[HSE06] HfO2/SiO2/Si(110), Si dangling bond (backed by three Si, a centre of the Pb family) with added F near the interface, 0.6 Å deep in Si, interface 4, bottom Si(110)/SiO2 interface (remark: one site in one model; the site was built around H, so may be tight; a lower structure may be missing; not checked against measurements): fluorine binding energy at εF = ε_VBM(Si), taking interstitial F at a depth of 6.5 Å in Si as the reference (positive when binding is favourable) = 2.55 eV, F binding energy referenced to an interstitial site 6.5 Å inside the Si (Fermi level at the center of the Si bandgap, positive if favorable) = 3.12 eV, energy cost of moving the bound F to an interstitial site 6.5 Å into the Si when the Fermi level lies at the Si conduction band minimum (CBM) = 2.78 eV